r2SCAN on r2SCAN+rVV10 geometries predicts that a Hf atom (in Cl3Hf; bonded to 3 Cl, and to O of the surface) of reacted HfCl4 (split into Cl3Hf (on O) and Cl (on Si)) on CH3-terminated amorphous SiO2 (4.1 Si-CH3 nm⁻²) (adsorption density 0.69 nm⁻²) (remark: one small patch, and a learned potential made the glass; other products may be lower) has a Q_Bader of Hf (ground state) of 2.40 e, a Bader charge of Hf with the core hole (hole charge included) of 2.44 e and a number of electrons gained by the adsorbate on core-hole formation from Bader analysis, which overestimates the charge transfer of 0.28. r²SCAN gives the H_i–C_O center in baddeleyite-type HfO2 (charge +1, on the O site with 3 Hf at 2.04 to 2.14 Å, atom: Hf with 6 O at 2.07 to 2.21 Å and 1 C at 2.18 Å, 2.2 Å from the defect) a QTAIM atomic charge of Hf in the ground state of 2.51 e and a Δq_Bader(Hf) relative to the pristine bulk of -0.14 e. r²SCAN gives a Hf atom (bonded to 5 O at 1.97 to 2.29 Å and 1 N at 2.75 Å; bonded to the added N; 2.7 Å into the monoclinic HfO2(001) from the electrode's outer plane) at interstitial N (0.4 Å outside the electrode's outer plane) in a stack of monoclinic HfO2(001) between Ti3AlC(001) electrodes (remark: one small model of the interface; the stack's own moments are left out) a topological (Bader) charge of Hf in the ground state of 2.47 e and an electron gain Δn at the core-hole site (bands within ~1 eV of EF) of 0.72. r2SCAN on r2SCAN+rVV10 geometries gives a Hf atom (in Cl3Hf; bonded to 3 Cl, and to 2 O of the surface) of the adsorbed product of the step HfCl4 → HfCl3* + Cl* on wurtzite (B4) ZnO with a bare (10-10) surface (adsorption density 0.75 nm⁻²) (remark: the product may have lower forms) a Q_Bader of Hf (ground state) of 2.45 e. r2SCAN on r2SCAN+rVV10 geometries gives a Hf atom (bonded to 4 I, and to 4 W of the surface) of intact adsorbed HfI4 on W(110) (clean surface) (adsorption density 0.88 nm⁻²) (remark: partly dissociated, with a bond stretched by over 18%) a Q_Bader of Hf (ground state) of 1.36 e, a Bader charge of Hf with the core hole (hole charge included) of 0.81 e and a number of electrons gained by the adsorbate on core-hole formation from Bader analysis, which overestimates the charge transfer of 1.37. r2SCAN on r2SCAN+rVV10 geometries gives a Hf atom (bonded to 4 O, and to O of the surface) of intact adsorbed Hf(OMe)4 on O-terminated TiN(111) (1 ML of O on the sites of the next N layer, with H on one third of the O atoms) (adsorption density 1.08 nm⁻²) (remark: an idealized termination) a Q_Bader of Hf (ground state) of 2.62 e. r²SCAN predicts that a Hf atom (bonded to 5 O at 2.00 to 2.13 Å and 2 N at 2.19 to 2.62 Å; bonded to the added N; 2.7 Å into the monoclinic HfO2(010) from the electrode's outer plane) at interstitial N (2.1 Å into the monoclinic HfO2(010) from the electrode's outer plane) in a stack of TiN(001)/HfO2(010)/TiN(001) heterostructure with HfO2 in the monoclinic phase (remark: one small model of the interface; the stack has a lower, rebuilt form; includes a wider rearrangement of the stack; atoms move off their sites) has a topological (Bader) charge of Hf in the ground state of 2.58 e and an electron gain Δn at the core-hole site (bands within ~1 eV of EF) of 0.40. r²SCAN gives the N_O–C_O center in ordered Hf0.5Zr0.5O2 (space group Pc, No. 7) (polar orthorhombic phase, Hf and Zr in alternate (001) planes, charge +3, on the O site with 2 Hf at 2.04 to 2.13 Å and 1 Zr at 2.17 Å and the O site with 2 Hf at 2.13 to 2.25 Å and 2 Zr at 2.13 to 2.26 Å, atom: Hf with 5 O at 2.05 to 2.14 Å, 1 N at 2.22 Å and 1 C at 2.32 Å, 2.2 Å from the defect) a QTAIM atomic charge of Hf in the ground state of 2.55 e and a Δq_Bader(Hf) relative to the pristine bulk of -0.11 e. r2SCAN on r2SCAN+rVV10 geometries predicts that a Hf atom (bonded to 4 Cl, and to 2 F of the surface) of intact adsorbed HfCl4 on AlN(10-10), with one F on each top Al and one H on each top N (adsorption density 1.08 nm⁻²) has a Q_Bader of Hf (ground state) of 2.44 e, a Bader charge of Hf with the core hole (hole charge included) of 2.47 e and a number of electrons gained by the adsorbate on core-hole formation from Bader analysis, which overestimates the charge transfer of 0.13. r²SCAN predicts that La on Hf's site in HfSiO4 (space group I41/amd) (charge -1, atom: Hf with 8 O at 2.10 to 2.38 Å, 3.6 Å from the defect) has a QTAIM atomic charge of Hf in the ground state of 2.73 e and a Δq_Bader(Hf) relative to the pristine bulk of -0.01 e. r2SCAN on r2SCAN+rVV10 geometries predicts that a Hf atom (bonded to 4 Cl, and to 2 N of the surface) of intact adsorbed HfCl4 on β-Si3N4(10-10) with 4.5 NH2 and 4.5 NH per nm² (coverage 0.76 per nm²) has a Q_Bader of Hf (ground state) of 2.44 e, a Bader charge of Hf with the core hole (hole charge included) of 2.45 e and a number of electrons gained by the adsorbate on core-hole formation from Bader analysis, which overestimates the charge transfer of 0.27. r2SCAN on r2SCAN+rVV10 geometries gives a Hf atom (in Cl3Hf; bonded to 3 Cl, and to 2 Si of the surface) of reacted HfCl4 (split into Cl3Hf (on Si) and Cl (on Si)) on bare Si(111), with adatoms and rest atoms (2×2) (adsorption density 0.65 nm⁻²) (remark: the real surface's full reconstruction is left out; other products may be lower) a Q_Bader of Hf (ground state) of 2.09 e.